DFT results

Ta2Tl2O7 (space group Imma)
functional: r²SCAN
formation energy: -2.29 eV/atom

Zr4Sr4O11 (space group Pm)
functional: r²SCAN
formation energy: -3.41 eV/atom

TaSb3O8 (space group Pc)
functional: r²SCAN
formation energy: -1.96 eV/atom

molybdic anhydride (space group P21/c)
functional: r²SCAN+U+rVV10
formation energy: -1.88 eV/atom
expt.: MoO3 (molybdite, Pnma): formation enthalpy = -745.2 kJ/mol (298 K)

La3P2N (space group Pnma)
functional: HSE06
formation energy: -1.58 eV/atom

BiNi4Sb3 (space group P-6m2)
functional: r²SCAN
formation energy: -0.18 eV/atom

Al12O17 (space group P63mc)
functional: r²SCAN
formation energy: -3.11 eV/atom

W3Si4 (space group I4/mmm)
functional: r²SCAN
formation energy: -0.27 eV/atom

digallium trisulfide (space group C2221)
functional: r²SCAN
formation energy: -0.79 eV/atom
expt.: Ga2S3 (Cc): formation enthalpy = -122.8 kcal/mol (298 K)

Mo5Bi14O36 (space group C2)
functional: HSE06
formation energy: -1.48 eV/atom

Os3Mg2Si (space group P63/mmc)
functional: r²SCAN
formation energy: -0.05 eV/atom

MgGaBr3 (space group Pnma)
functional: r²SCAN
formation energy: -1.24 eV/atom

Cs16Li16Co7O32S (space group P1)
functional: r²SCAN+U
formation energy: -1.66 eV/atom

Al2GeSe4 (space group R-3m)
functional: HSE06+D3
formation energy: -0.68 eV/atom

LiAlTeSe (space group Pna21)
functional: HSE06+D3
formation energy: -1.00 eV/atom

NdTlO3 (space group Ibca)
functional: r²SCAN
formation energy: -2.15 eV/atom

Ta2Se (space group P4/nmm)
functional: r²SCAN
formation energy: -0.53 eV/atom

CoAgP2S6 (space group C2)
functional: r²SCAN+rVV10
formation energy: -0.29 eV/atom

discandium trisulfide (space group P21/m)
functional: r²SCAN+rVV10
formation energy: -2.15 eV/atom
expt.: Sc2S3 (Fddd): formation enthalpy = -1171.5 kJ/mol, or -2.4284 eV/atom (298 K)

Pb2Nb4Ta19 (space group P4/mmm)
functional: r²SCAN
formation energy: 0.03 eV/atom

Ag5Os4Re5Hf12 (space group Cmmm)
functional: r²SCAN
formation energy: -0.42 eV/atom

LiVO3 (space group P21/c)
functional: r²SCAN+U
formation energy: -2.41 eV/atom

Hg8Cd7PdO16 (space group P21/c)
functional: HSE06
formation energy: -0.63 eV/atom

Ti3Hf4Cs2C14Te6Se6 (space group P3)
functional: r²SCAN+rVV10
formation energy: -0.71 eV/atom